DFT results

pristine (0001) facet of Ru, ordered monolayer of the alcohol C8H18O (R-OH → RO* + ½ H2, R = octyl), grafting density 3.97 molecules/nm², 1 per simulation cell
functional: optB88-vdW on rev-vdW-DF2 geometries
remark: not checked against measurements
per-molecule reaction energy ΔEr (from the uncoated surface and gaseous reactant, ΔEr < 0 favorable): -1.58 eV

pristine (110) facet of Mo, ordered monolayer of the thiol C12H23F3S (R-SH → RS* + ½ H2, R = 12,12,12-trifluorododecyl), grafting density 3.58 molecules/nm², 1 per simulation cell
functional: r2SCAN+rVV10 on rev-vdW-DF2 geometries
remark: not checked against measurements
per-molecule reaction energy ΔEr (from the uncoated surface and gaseous reactant, ΔEr < 0 favorable): -3.68 eV
work function of the surface without the monolayer: 4.76 eV

bare Cu(111), ordered monolayer of the phosphonic acid C4H11O3P (R-PO(OH)2 → RPO3* + H2, R = butyl), 5.21 molecules per nm², 2 per cell
functional: rev-vdW-DF2
remark: not checked against measurements; includes a rearrangement of the surface; without spin, though the layer may be magnetic
per-molecule reaction energy ΔEr (from the uncoated surface and gaseous reactant, ΔEr < 0 favorable): -0.49 eV
energy change per unit area on reaction of the gas with the uncoated surface (negative if energy is released): -2.6 eV/nm²

unmodified Cu2O (111) surface, ordered monolayer of the alcohol C8H18O (R-OH → RO* + H*, R = octyl, H* on a surface anion), grafting density 3.23 molecules/nm², 1 per simulation cell
functional: optB88-vdW on rev-vdW-DF2 geometries
remark: not checked against measurements; a non-stoichiometric surface may be more stable; protons moved, so the layer isn't quite the equation's product; includes a rearrangement of the surface
per-molecule reaction energy ΔEr (from the uncoated surface and gaseous reactant, ΔEr < 0 favorable): -2.09 eV

bare m-HfO2(-111) surface, ordered monolayer of the carboxylic acid C12H24O3 (R-COOH → RCOO* + H*, R = 11-hydroxyundecyl, H* on a surface anion), grafting density 2.29 molecules/nm², 1 per simulation cell
functional: optB88-vdW on rev-vdW-DF2 geometries
remark: not checked against measurements
per-molecule reaction energy ΔEr (from the uncoated surface and gaseous reactant, ΔEr < 0 favorable): -3.84 eV

clean α-Al2O3(0001) surface, ordered monolayer of the phosphonic acid C11H23O3P (R-PO(OH)2 → RPO3H* + H*, R = undec-10-enyl, H* on a surface anion), grafting density 2.56 molecules/nm², 1 per simulation cell
functional: rev-vdW-DF2
remark: not checked against measurements; protons moved, so the layer isn't quite the equation's product; includes a rearrangement of the surface
per-molecule reaction energy ΔEr (from the uncoated surface and gaseous reactant, ΔEr < 0 favorable): -5.01 eV
energy change per unit area on reaction of the gas with the uncoated surface (negative if energy is released): -12.8 eV/nm²

pristine (110) facet of W, ordered monolayer of the phosphonic acid C6H7O3P (R-PO(OH)2 → RPO3H* + ½ H2, R = phenyl), grafting density 4.04 molecules/nm², 2 per simulation cell
functional: BEEF-vdW on rev-vdW-DF2 geometries
remark: not checked against measurements
per-molecule reaction energy ΔEr (from the uncoated surface and gaseous reactant, ΔEr < 0 favorable): -2.51 eV
work function of the surface without the monolayer: 5.07 eV